Computed values

crystal  symmetry  case  method  remark  result
Zn2ZrSc  Fm-3m, #225  (110) facet, 4.7 Å film  HSE12s+SOC  doubtful: it includes the strain energy of another functional's geometry  surface energy per unit area 1.4 J/m²
Cu4BaO4  P4/nbm, #125  point defect Sr_Ba, 1 in 4  HSEsol  -  net spin magnetization integrated over the cell 8 μ_B; largest local spin magnetic moment μ_spin 0.450 μ_B
In5GaAs2Sb4  C2  (100) surface, 13.4 Å film  PET-MAD-S 1.6+D3(BJ) (machine-learned potential)  -  surface energy per unit area 0.6 J/m²
Cu5Pd4  I4/mmm, #139  (110) facet, 11.3 Å film  HISS  -  work function φ 4.7 eV
Sr3CaS4  Cmmm  -  HSE06  -  Hill-averaged shear modulus G_H 35.80 GPa; E_VRH 87.77 GPa; ν_VRH 0.226; isotropic aggregate V_P 5.467 km/s; S-wave velocity of the polycrystalline material 3.253 km/s; θ_D from elastic constants 359.8 K
InLiK2As2  Cmce, #64  -  HSEsol  -  calculated bandgap 1.3 eV
Ti3VC3N  R3m, #160  (11-20) facet, 7.5 Å film  r2SCAN  -  average distance from each atom to its closest neighbor 2.028 Å; separation of the film's two opposite outermost atomic planes 6.102 Å; shortest nearest-neighbor distance 1.905 Å
InAgSeTe  Cc, #9  (010) facet, 4.4 Å film  TASK  -  E_vac − E_CBM 3.3 eV
MnAsSe4  -  neutral point defect V_Mn in a sheet, 36-atom cell  HSE06  -  density of states within about 0.4 eV of the Fermi energy 0.301 states/eV per atom; spin polarization near E_F 16.72 %; net spin magnetization integrated over the cell 11.29 μ_B; largest local spin magnetic moment μ_spin 3.567 μ_B
Al5Fe2Ti  I4/mmm, #139  point defect Cd_Al (13-fold site), 1 in 20  optB88-vdW  -  density of states within about 0.4 eV of the Fermi energy 0.741 states/eV per atom; spin polarization near E_F -55.51 %; net spin magnetization integrated over the cell 15.14 μ_B; largest local spin magnetic moment μ_spin 2.001 μ_B
Zn3Au4Ni  P4/mmm, #123  -  PBEsol  without LO-TO splitting  highest optical phonon frequency at Γ 193 1/cm
zircon-type VScO4  -  point defect Pd_V, 1 in 8  DD-r²SCANH  -  calculated energy separation between the highest filled and lowest empty states 2.567 eV; net spin magnetization integrated over the cell 1 μ_B; largest local spin magnetic moment μ_spin 0.253 μ_B
VMoS4  Cm, #8  two-dimensional (2D) nanosheet, 1 layer  LDA  -  calculated bandgap 0.0 eV
TiMo3N4  P3m1  C substituting for N (site 1 of 8), 4.17% C  r²SCAN+D3(BJ)  -  density of states within about 0.4 eV of the Fermi energy 0.396 states/eV per atom
Cu4CdBaO6  C2/m, #12  -  SCAN  doubtful: it includes the strain energy of another functional's geometry  ΔH_mix relative to BaCu2O3 (Cmmm) and CdCu2O3 (Cmmm) 39.78 meV/atom
ordered In0.125Ga0.375Al0.5P  R3m, #160  neutral point defect V_P (site 8 of 8), 48-atom cell  HSE06  doubtful  calculated largest energy gap near the Fermi level 0.850 eV; net spin magnetization integrated over the cell 1 μ_B